Computed values

formula, space group, case, theory, remark, result
bixbyite In2O3, -, "defect pair of a N-on-O substitution and an Al-on-In substitution, charge +2, spin 1/2, on the In site with 6 O at a mean 2.19 Å, about C1 symmetry, nucleus: O with 1 N at 1.37 Å and 2 In at 2.28 to 2.36 Å, 1.37 Å from the atom with the most spin", PBEsol on HSE06 geometries, -, a_iso(¹⁷O) -11.4 MHz; ¹⁷O anisotropic HFCC A_aniso (A∥ = A_iso + 2A_aniso) -37.3 MHz; electric quadrupole interaction constant eQV_zz/h of O-17 -10.3 MHz; Voronoi atomic spin population ρ 0.224 electrons
W self-adatom on W(110) with 25 at.% Ag in the outermost layer, -, -, transition-state theory on RPBE, "not checked against measurements; the added element's arrangement is assumed; the prefactor is assumed, and may be tenfold off", "kex per path, adatom ↔ surface atom (T = 25 °C) 4.8e-15 s⁻¹; kex per path, adatom ↔ surface atom (T = 100 °C) 1.7e-09 s⁻¹; kex per path, adatom ↔ surface atom (T = 250 °C) 0.0038 s⁻¹; kex per path, adatom ↔ surface atom (T = 400 °C) 14 s⁻¹"
Pd3Be, Cmcm, -, DFT-PBEsol, not checked against measurements, ballistic conductance per unit area across the (001) plane 0.528 ×10¹⁵ S/m²; ballistic conductance per unit area across the (100) plane 0.780 ×10¹⁵ S/m²; ballistic conductance per unit area across the (010) plane 0.565 ×10¹⁵ S/m²; ballistic conductance per unit area across the (110) plane 0.755 ×10¹⁵ S/m²; ballistic conductance per unit area across the (101) plane 0.738 ×10¹⁵ S/m²; ballistic conductance per unit area across the (011) plane 0.518 ×10¹⁵ S/m²
reaction Mo(CH2CHCH2)Cp(CO)2* + O* → MoCp(CO)2* + CH2CH(CH2)O* on Mo(110) precovered with 4.6 O per nm², -, periodic surface cell of 1.75 square nanometres, r2SCAN+rVV10//rev-vdW-DF2, "the same calculation in rev-vdW-DF2 missed its lab check on clean surfaces' barriers; only an estimate, as no saddle converged; the clean surface's cell may differ in width; the clean surface's value is doubtful", "coverage-induced shift of the transition-state energy from its clean-surface value, both relative to the gas phase 1.08 eV"
BAs (F-43m) with Si on 1.56% of the B sites (5.7×10²⁰ cm⁻³), -, "periodic array of neutral dopants, at the undoped r2SCAN lattice, no spin-orbit coupling", HSE06 on r2SCAN geometries, this method missed its lab check, "Fermi level with the valence band maximum set to zero 1.959 eV; m*e,opt 0.328 m₀; bare plasma energy 1.55 eV"
"Ge(100)-(2×1), SH + H on every dimer, non-alternating (all SH on the same side of the dimer row)", -, "reaction S-H* + SiH3(NiPr2) → S-SiH3* + HNiPr2 (first ligand exchange), 1.28 nm² simulation cell", rev-vdW-DF2//r2SCAN+rVV10, r2SCAN+rVV10 missed its lab check on barriers, "barrier height referenced to the adsorbed state 0.30 eV; saddle-point energy relative to the separated reactants -0.19 eV; reverse barrier from the adsorbed products 0.66 eV; Ea,overall incl. desorption (largest energy increase from any state to a later one) 0.39 eV"
amorphous oxide of In and Ga in the atomic ratio 1:2, -, "Ga atom (bonded to 4 O; 2.79 Å from the defect) at an O vacancy holding two H (charge +2; as one H on metal and a hydroxyl; the missing O was bonded to 3 Ga; nearest metals Ga at 2.0 Å, Ga at 2.1 Å, Ga at 2.3 Å, Ga at 2.8 Å and Ga at 3.1 Å)", HSE06 on r2SCAN geometries, "such values missed their lab check; a learned potential made the glass; the sign means little, as η is near 1", C_Q (e²qQ/h) of ⁷¹Ga 21.8 MHz
Rh, Fm-3m, "(111) cleavage through a layer of substitutional In on Rh sites, In areal density 4.0 nm⁻², i.e. 1 per 4 in-plane primitive cells, uncharged cell, interlayer spacing 2.19 Å at the cut", DFT (r2SCAN), not checked against measurements; r2SCAN probably overstates the clean faces' magnetism, "change in work of separation per In solute atom vs. the undoped crystal, without surface relaxation -0.81 eV; maximum traction under rigid separation 30.6 GPa; peak traction change Δσ_max/σ_max,0 relative to the pure crystal -11.5 %"
MgO, Fm-3m, "Fe at an interstitial site, at the energy minimum of the migration path", DFT (r2SCAN), a rival form or path lies close; not checked against measurements, Ω_rel at q = 0 27.6 Å³
amorphous Si3N4 with 4.3 NH2 and 4.3 NH per nm², -, "etch step (*N)2(*NH)Si(NH2) + HF(g) + H2O(g) → (*N)(*NH)SiF(NH2) + *NH + H2O(g) (HF breaking the Si-N back bond (to *N), with H2O as the proton's relay), at the Si that starts bonded to N at 1.71, N at 1.71, N at 1.81 and N at 1.85 Å, whose 1.81 Å bond breaks, 1.16 nm² cell", r2SCAN+rVV10, "not checked against measurements; a better way to the gas may need less; its edge-sharing tetrahedra may be unusually reactive; one patch of a glass that a learned potential made; one site of one small amorphous model; the surface is metastable, as it has a lower form", desorption energy E_des of the volatile product 0.59 eV
layered hexagonal (held flat) GaN with Ca on 16.7% of the cation sites and Zr on 16.7% of the cation sites, -, "clamped to the wurtzite phase's (0001) plane at +2% biaxial strain, one quasi-random Ga32Ca8Zr8N48 cell", DFT (LDA), not checked against measurements, relative energy with respect to the wurtzite film 228.0 meV per formula unit
interstitial H near the interface of nitrided SiO2 on Si0.75Ge0.25(110) strained to Si, -, "5.1 Å from interface 2 in a-SiO2, bonded to 1 O for q = +1 and to 1 Si for q = -1", HISS, one site in one model; shallow levels aren't counted; its depth differs with its charge, stable charge state at the VBM of Si0.75Ge0.25 1 e; q (EF at Si0.75Ge0.25 CBM) -1 e